Simulation summary

| Formula | Case | Method | Remark | Result |
|---|---|---|---|---|
| clean GaAs(001)-c(4×4)β | reaction In(CH3)3(g) → In(CH3)2* + CH3* (dissociative adsorption) at the two atoms of one dimer (bare As and bare As), the dimer is the middle one of its block, 1.28 nm² cell | transition-state theory on HSE06-D3(BJ)//r2SCAN+rVV10 | r2SCAN+rVV10 missed its lab check on barriers | log10 of the reaction rate per free site in s⁻¹ from the gas at 1 Torr and 400 °C -3.6; log10 of the reaction rate per free site in s⁻¹ from the gas at 1 Torr and 550 °C -3.0; log10 of the reaction rate per free site in s⁻¹ from the gas at 1 Torr and 700 °C -2.5; log₁₀ of the first-order rate constant for reaction from the adsorbed state, in s⁻¹, at 400 °C 3.0; log₁₀ of the first-order rate constant for reaction from the adsorbed state, in s⁻¹, at 550 °C 4.6; log₁₀ of the first-order rate constant for reaction from the adsorbed state, in s⁻¹, at 700 °C 5.7 |
| β-Si3N4 (0001) surface with NH2 and NH densities of 6.0 and 6.0 nm⁻², respectively | reaction Co(CO)3(NO) → Co(CO)2(NO)* + CO (neutral ligand's displacement), 1.50 nm² cell | transition-state theory on RPBE//r2SCAN+rVV10 | not checked against measurements; a higher saddle may lie on the way | log10 of the reaction rate per free site in s⁻¹ from the gas at 1 Torr and 100 °C -20.7; log10 of the reaction rate per free site in s⁻¹ from the gas at 1 Torr and 200 °C -16.1; log10 of the reaction rate per free site in s⁻¹ from the gas at 1 Torr and 300 °C -13.1; log10 of the reaction rate per free site in s⁻¹ from the gas at 1 Torr and 400 °C -10.9 |
| α-cristobalite SiO2(101) with 4.9 single silanols per nm² | reaction O-VO(OiPr)2* + H → O-VO(OiPr)(OCMe2)* + H2 (hydrogen abstraction by a radical; following O-H* + VO(OiPr)3 → O-VO(OiPr)2* + iPrOH; the grafted V is bonded to one O of the surface), 1.63 nm² cell | transition-state theory on RPBE//r2SCAN+rVV10 | not checked against measurements | log10 of the reaction rate per free site in s⁻¹ from the gas at 1 Torr and 100 °C 5.5; log10 of the reaction rate per free site in s⁻¹ from the gas at 1 Torr and 200 °C 5.5; log10 of the reaction rate per free site in s⁻¹ from the gas at 1 Torr and 300 °C 5.6; log10 of the reaction rate per free site in s⁻¹ from the gas at 1 Torr and 400 °C 5.6 |
| hydroxylated hexagonal La2O3(0001) with a surface OH concentration of 10.0 × 10¹⁴ cm⁻² | reaction O-TaCl4* + H2O → O-TaCl3(OH)* + HCl (co-reactant's ligand exchange; following O-H* + TaCl5 → O-TaCl4* + HCl; the grafted Ta is bonded to two O of the surface; one surface proton has also moved), 1.20 nm² cell | transition-state theory on HSE06-D3(BJ)//r2SCAN+rVV10 | r2SCAN+rVV10 missed its lab check on barriers; a lower path may exist; the products lie above the transition state; the saddle may be that of another motion | log10 of the reaction rate per free site in s⁻¹ from the gas at 1 Torr and 100 °C 1.1; log10 of the reaction rate per free site in s⁻¹ from the gas at 1 Torr and 200 °C 1.4; log10 of the reaction rate per free site in s⁻¹ from the gas at 1 Torr and 300 °C 1.6; log10 of the reaction rate per free site in s⁻¹ from the gas at 1 Torr and 400 °C 1.8; log₁₀ of the first-order rate constant for reaction from the adsorbed state, in s⁻¹, at 100 °C 4.6; log₁₀ of the first-order rate constant for reaction from the adsorbed state, in s⁻¹, at 200 °C 6.6 |
| Ge(111):H (1 H per top Ge) | etch step (*Ge)SiF3 + H2O(g) → *GeH + SiF3(OH)(g) (H2O breaking the last Si-Ge back bond), 1.25 nm² cell | transition-state theory on RPBE//r2SCAN+rVV10 | r2SCAN+rVV10 missed its lab check on barriers | log10 of the reaction rate per free site in s⁻¹ from the gas phase at 1 Torr and 25 °C -21.9; log10 of the reaction rate per free site in s⁻¹ from the gas phase at 1 Torr and 250 °C -11.5; log10 of the reaction rate per free site in s⁻¹ from the gas phase at 1 Torr and 600 °C -5.8 |
| clean Si(111)-(2×2) adatom reconstruction | reaction SiH2I2(g) → SiH2I* + I* (dissociative adsorption; SiH2I goes to the Si rest atom and I to the Si adatom) at an adatom and the nearest rest atom (bare Si and bare Si), 1.54 nm² cell | transition-state theory on rev-vdW-DF2//r2SCAN+rVV10 | r2SCAN+rVV10 missed its lab check on barriers | log10 of the reaction rate per free site in s⁻¹ from the gas at 1 Torr and 400 °C 2.3; log10 of the reaction rate per free site in s⁻¹ from the gas at 1 Torr and 600 °C 1.9; log10 of the reaction rate per free site in s⁻¹ from the gas at 1 Torr and 800 °C 1.7; log10 of the reaction rate per free site in s⁻¹ from the gas at 1 Torr and 1000 °C 1.6; log₁₀ of the first-order rate constant for reaction from the adsorbed state, in s⁻¹, at 400 °C 10.1; log₁₀ of the first-order rate constant for reaction from the adsorbed state, in s⁻¹, at 600 °C 10.6 |
| WO3(001) (monoclinic phase, bare surface) | etch step CF4(g) → CF3 (on 1 O) + F (on 1 W) (CF4 breaking its C-F bond), 1.08 nm² cell | transition-state theory on RPBE//r2SCAN+rVV10 | not checked against measurements; a lower path may exist | log10 of the reaction rate per free site (s⁻¹) from the gas at 1 Torr and 25 °C -52.4; log10 of the reaction rate per free site (s⁻¹) from the gas at 1 Torr and 250 °C -29.1; log10 of the reaction rate per free site (s⁻¹) from the gas at 1 Torr and 600 °C -16.5 |
| hydroxylated HfO2 (monoclinic) (-111), 2.3 terminal + 2.3 bridging OH/nm^2 | reaction O-Zr(NMe2)3* + H2O → O-Zr(NMe2)2(OH)* + HNMe2 (co-reactant's ligand exchange; following O-H* + Zr(NMe2)4 → O-Zr(NMe2)3* + HNMe2; the grafted Zr is bonded to two O of the surface), 1.31 nm² cell | transition-state theory on RPBE//r2SCAN+rVV10 | r2SCAN+rVV10 missed its lab check on barriers; the barrier may be largely the molecule's release from another site | log10 of the reaction rate per free site in s⁻¹ from the gas at 1 Torr and 300 °C -3.8; log10 of the reaction rate per free site in s⁻¹ from the gas at 1 Torr and 400 °C -3.0; log₁₀ of the first-order rate constant for reaction from the adsorbed state, in s⁻¹, at 100 °C -2.7; log₁₀ of the first-order rate constant for reaction from the adsorbed state, in s⁻¹, at 200 °C 0.6; log₁₀ of the first-order rate constant for reaction from the adsorbed state, in s⁻¹, at 300 °C 2.8; log₁₀ of the first-order rate constant for reaction from the adsorbed state, in s⁻¹, at 400 °C 4.3 |
| amorphous-state AlF3 | ligand transfer F* + B(CH3)3 → CH3* + BF(CH3)2, which hands CH3 to a top Al atom (originally bonded to 5 F), 1.39 nm² cell | transition-state theory on HSE06-D3(BJ)//r2SCAN+rVV10 | r2SCAN+rVV10 missed its lab check on barriers; a higher saddle may lie on the way; one site of one small amorphous model | log10 of the reaction rate per free site (s⁻¹) from the gas at 1 Torr and 150 °C -6.5; log10 of the reaction rate per free site (s⁻¹) from the gas at 1 Torr and 250 °C -5.3; log10 of the reaction rate per free site (s⁻¹) from the gas at 1 Torr and 350 °C -4.4; log10 of the first-order rate constant in s⁻¹ for reaction of the adsorbed reactant at 150 °C -0.5; log10 of the first-order rate constant in s⁻¹ for reaction of the adsorbed reactant at 250 °C 1.9; log10 of the first-order rate constant in s⁻¹ for reaction of the adsorbed reactant at 350 °C 3.5 |
| amorphous InGaZnO4 with 6.9 OH/nm² | reaction O-WCl4* + H2O → O-WCl3(OH)* + HCl (co-reactant's ligand exchange; following O-H* + WCl5 → O-WCl4* + HCl; the grafted W is bonded to one O and one OH of the surface), 1.16 nm² cell | transition-state theory on rev-vdW-DF2//r2SCAN+rVV10 | r2SCAN+rVV10 missed its lab check on barriers; a higher saddle may lie on the way; a lower path may exist; one patch of a glass that a learned potential made; the barrier may be largely the molecule's release from another site; the reference surface relaxed to a lower form; the starting fragment isn't quite the equation's | log10 of the reaction rate per free site in s⁻¹ from the gas at 1 Torr and 200 °C -2.1; log10 of the reaction rate per free site in s⁻¹ from the gas at 1 Torr and 300 °C -1.6; log10 of the reaction rate per free site in s⁻¹ from the gas at 1 Torr and 400 °C -1.2; log₁₀ of the first-order rate constant for reaction from the adsorbed state, in s⁻¹, at 100 °C -3.3; log₁₀ of the first-order rate constant for reaction from the adsorbed state, in s⁻¹, at 200 °C 0.0; log₁₀ of the first-order rate constant for reaction from the adsorbed state, in s⁻¹, at 300 °C 2.2 |
| amorphous-state ZrF4 | ligand transfer F* + SiCl2(CH3)2 → Cl* + SiFCl(CH3)2, which hands Cl to a top Zr atom (originally bonded to 6 F), 1.39 nm² cell | transition-state theory on HSE06-D3(BJ)//r2SCAN+rVV10 | r2SCAN+rVV10 missed its lab check on barriers; one site of one small amorphous model | log10 of the reaction rate per free site (s⁻¹) from the gas at 1 Torr and 150 °C -2.4; log10 of the reaction rate per free site (s⁻¹) from the gas at 1 Torr and 250 °C -1.9; log10 of the reaction rate per free site (s⁻¹) from the gas at 1 Torr and 350 °C -1.5; log10 of the first-order rate constant in s⁻¹ for reaction of the adsorbed reactant at 150 °C 4.0; log10 of the first-order rate constant in s⁻¹ for reaction of the adsorbed reactant at 250 °C 5.6; log10 of the first-order rate constant in s⁻¹ for reaction of the adsorbed reactant at 350 °C 6.7 |
| otherwise H-terminated C(110) diamond surface | reaction C2H2(g) → C2H2* (addition to dangling bonds; one C atom bonds to the bare site) at a bare C atom, a neighbouring C bears H, 1.07 nm² cell | transition-state theory on HSE06-D3(BJ)//r2SCAN+rVV10 | r2SCAN+rVV10 missed its lab check on barriers | log10 of the reaction rate per free site (s⁻¹) from the gas phase at 1 Torr and 700 °C 0.9; log10 of the reaction rate per free site (s⁻¹) from the gas phase at 1 Torr and 900 °C 1.3; log10 of the reaction rate per free site (s⁻¹) from the gas phase at 1 Torr and 1100 °C 1.6 |
| otherwise H-terminated GaN(0001) under −3.0% in-plane strain | reaction NH3(g) + CH3* → NH2* + CH4(g) (exchange with a surface group; the molecule's H atom bonds to the surface group's C atom, and the rest of the molecule stays on the surface) at a surface Ga atom, H on three top atoms in four, a neighbouring Ga bears H, 0.99 nm² cell | transition-state theory on ωB97M-V//r2SCAN+rVV10 | not checked against measurements | log10 of the reaction rate per free site in s⁻¹ from the gas at 1 Torr and 700 °C 3.4; log10 of the reaction rate per free site in s⁻¹ from the gas at 1 Torr and 900 °C 3.2; log10 of the reaction rate per free site in s⁻¹ from the gas at 1 Torr and 1100 °C 3.1; log₁₀ of the first-order rate constant for reaction from the adsorbed state, in s⁻¹, at 700 °C 5.0; log₁₀ of the first-order rate constant for reaction from the adsorbed state, in s⁻¹, at 900 °C 6.4; log₁₀ of the first-order rate constant for reaction from the adsorbed state, in s⁻¹, at 1100 °C 7.4 |
| bare ZnS(110) (zinc-blende phase) | etch step CH2F2(g) → CH2F (on 1 S) + F (on 1 Zn) (CH2F2 breaking its C-F bond), 1.22 nm² cell | transition-state theory on RPBE//r2SCAN+rVV10 | not checked against measurements | log10 of the reaction rate per free site (s⁻¹) from the gas at 1 Torr and 25 °C -25.3; log10 of the reaction rate per free site (s⁻¹) from the gas at 1 Torr and 250 °C -13.7; log10 of the reaction rate per free site (s⁻¹) from the gas at 1 Torr and 600 °C -7.3 |
| clean InN(10-10) | reaction GeH4(g) → GeH3* + H* (dissociative adsorption; GeH3 goes to the N atom and H to the In atom) at two top atoms that face each other across a trough (bare In and bare N), 1.61 nm² cell | transition-state theory on r2SCAN+rVV10 | this method missed its lab check on barriers | log10 of the reaction rate per free site in s⁻¹ from the gas at 1 Torr and 400 °C 4.3; log10 of the reaction rate per free site in s⁻¹ from the gas at 1 Torr and 550 °C 4.0; log10 of the reaction rate per free site in s⁻¹ from the gas at 1 Torr and 700 °C 3.8; log₁₀ of the first-order rate constant for reaction from the adsorbed state, in s⁻¹, at 400 °C 10.5; log₁₀ of the first-order rate constant for reaction from the adsorbed state, in s⁻¹, at 550 °C 10.7; log₁₀ of the first-order rate constant for reaction from the adsorbed state, in s⁻¹, at 700 °C 10.8 |
| Si0.5Ge0.5(100)-(2×1), with one Cl on each dimer atom | etch step (*Si)SiCl3 + HCl(g) → *SiH + SiCl4(g) (HCl breaking the last Si-Si back bond; once the site has reacted with 2 HCl), at the Si that starts bonded to Cl at 2.04, Cl at 2.04, Cl at 2.04 and Si at 2.38 Å, whose 2.38 Å bond breaks, 1.22 nm² cell | transition-state theory on rev-vdW-DF2//r2SCAN+rVV10 | r2SCAN+rVV10 missed its lab check on barriers; a higher saddle may lie on the way; a lower path may exist; includes the strain of a crowded layer; one random arrangement of the alloy | log10 of the reaction rate per free site in s⁻¹ from the gas phase at 1 Torr and 25 °C -22.2; log10 of the reaction rate per free site in s⁻¹ from the gas phase at 1 Torr and 250 °C -11.4; log10 of the reaction rate per free site in s⁻¹ from the gas phase at 1 Torr and 600 °C -5.5; base-10 logarithm of the first-order rate constant in s⁻¹ for reaction of the adsorbed reactant at 25 °C -15.7; base-10 logarithm of the first-order rate constant in s⁻¹ for reaction of the adsorbed reactant at 250 °C -4.1 |
| hydroxyl-covered β-Ga2O3(010) surface bearing 5.8 terminal and 5.8 bridging OH groups nm⁻² | reaction O-H* + WF6 → O-WF5* + HF (first ligand exchange), 1.37 nm² cell | transition-state theory on ωB97M-V//r2SCAN+rVV10 | r2SCAN+rVV10 missed its lab check on barriers; a higher saddle may lie on the way; a lower path may exist | log10 of the reaction rate per free site in s⁻¹ from the gas at 1 Torr and 300 °C 4.2; log10 of the reaction rate per free site in s⁻¹ from the gas at 1 Torr and 400 °C 3.6 |
| bare rutile TiO2(110) | ligand transfer O* + COF2 → O-COF* + F*, which hands F to a top Ti atom (originally bonded to 5 O), 1.15 nm² cell | transition-state theory on ωB97M-V//r2SCAN+rVV10 | not checked against measurements; sensitive to the slab's thickness | log10 of the reaction rate per free site (s⁻¹) from the gas at 1 Torr and 250 °C 1.8; log10 of the reaction rate per free site (s⁻¹) from the gas at 1 Torr and 350 °C 1.5; log10 of the first-order rate constant in s⁻¹ for reaction of the adsorbed reactant at 150 °C 1.3; log10 of the first-order rate constant in s⁻¹ for reaction of the adsorbed reactant at 250 °C 3.5; log10 of the first-order rate constant in s⁻¹ for reaction of the adsorbed reactant at 350 °C 5.0 |
| InP(110) surface without adsorbates | reaction H2Se(g) → SeH* + H* (dissociative adsorption; SeH goes to the In atom and H to the P atom) at two bonded surface atoms (bare In and bare P), 1.47 nm² cell | transition-state theory on rev-vdW-DF2//r2SCAN+rVV10 | r2SCAN+rVV10 missed its lab check on barriers | log10 of the reaction rate per free site in s⁻¹ from the gas at 1 Torr and 400 °C 3.6; log10 of the reaction rate per free site in s⁻¹ from the gas at 1 Torr and 550 °C 3.5; log10 of the reaction rate per free site in s⁻¹ from the gas at 1 Torr and 700 °C 3.4; log₁₀ of the first-order rate constant for reaction from the adsorbed state, in s⁻¹, at 400 °C 8.5; log₁₀ of the first-order rate constant for reaction from the adsorbed state, in s⁻¹, at 550 °C 9.3; log₁₀ of the first-order rate constant for reaction from the adsorbed state, in s⁻¹, at 700 °C 9.9 |
| 4H-SiC(0001), with one OH on each top Si atom | reaction O-H* + TiCl4 → O-TiCl3* + HCl (first ligand exchange), 0.98 nm² cell | transition-state theory on HSE06-D3(BJ)//r2SCAN+rVV10 with a ωB97M-V cluster correction | r2SCAN+rVV10 missed its lab check on barriers; a higher saddle may lie on the way; on the hexagonally stacked one of this polytype's two terraces | log10 of the reaction rate per free site (s⁻¹) from the gas phase at 1 Torr and 100 °C -4.0; log10 of the reaction rate per free site (s⁻¹) from the gas phase at 1 Torr and 200 °C -3.2; log10 of the reaction rate per free site (s⁻¹) from the gas phase at 1 Torr and 300 °C -2.7; log10 of the reaction rate per free site (s⁻¹) from the gas phase at 1 Torr and 400 °C -2.3; log10 of the first-order rate constant in s⁻¹ for barrier crossing from the adsorbed state at 100 °C 1.1; log10 of the first-order rate constant in s⁻¹ for barrier crossing from the adsorbed state at 200 °C 3.1 |
| clean InSb(110) | reaction AsH3(g) → AsH2* + H* (dissociative adsorption; AsH2 goes to the In atom and H to the Sb atom) at two bonded surface atoms (bare In and bare Sb), 1.80 nm² cell | transition-state theory on HSE06-D3(BJ)//r2SCAN+rVV10 | r2SCAN+rVV10 missed its lab check on barriers | log10 of the reaction rate per free site in s⁻¹ from the gas at 1 Torr and 300 °C -2.2; log10 of the reaction rate per free site in s⁻¹ from the gas at 1 Torr and 400 °C -1.4; log10 of the reaction rate per free site in s⁻¹ from the gas at 1 Torr and 500 °C -0.8; log₁₀ of the first-order rate constant for reaction from the adsorbed state, in s⁻¹, at 300 °C 1.5; log₁₀ of the first-order rate constant for reaction from the adsorbed state, in s⁻¹, at 400 °C 3.1; log₁₀ of the first-order rate constant for reaction from the adsorbed state, in s⁻¹, at 500 °C 4.3 |
| clean GaSb(110) | etch step CH3F(g) → CH3 (on 1 Sb) + F (on 1 Ga) (CH3F breaking its C-F bond), 1.58 nm² cell | transition-state theory on r2SCAN+rVV10 | not checked against measurements | log10 of the reaction rate per free site in s⁻¹ from the gas phase at 1 Torr and 25 °C -1.5; log10 of the reaction rate per free site in s⁻¹ from the gas phase at 1 Torr and 250 °C -0.1; log10 of the reaction rate per free site in s⁻¹ from the gas phase at 1 Torr and 600 °C 0.9; base-10 logarithm of the first-order rate constant in s⁻¹ for reaction of the adsorbed reactant at 25 °C 2.0; base-10 logarithm of the first-order rate constant in s⁻¹ for reaction of the adsorbed reactant at 250 °C 5.9; base-10 logarithm of the first-order rate constant in s⁻¹ for reaction of the adsorbed reactant at 600 °C 8.0 |
| bare Re(0001) | reaction H2O → OH* + H* (dissociative adsorption), 1.05 nm² cell | transition-state theory on r2SCAN+rVV10 | this method missed its lab check on barriers | log10 of the reaction rate per free site in s⁻¹ from the gas at 1 Torr and 100 °C 3.2; log10 of the reaction rate per free site in s⁻¹ from the gas at 1 Torr and 200 °C 3.1; log10 of the reaction rate per free site in s⁻¹ from the gas at 1 Torr and 300 °C 3.0; log10 of the reaction rate per free site in s⁻¹ from the gas at 1 Torr and 400 °C 3.0; log₁₀ of the first-order rate constant for reaction from the adsorbed state, in s⁻¹, at 100 °C 4.3; log₁₀ of the first-order rate constant for reaction from the adsorbed state, in s⁻¹, at 200 °C 6.0 |